TiGe3 (No. 63) by r2SCAN meta-GGA → formation enthalpy -0.23 eV/atom
Cu2HgRuSe4 (P21) by r2SCAN+rVV10 → formation enthalpy -0.26 eV/atom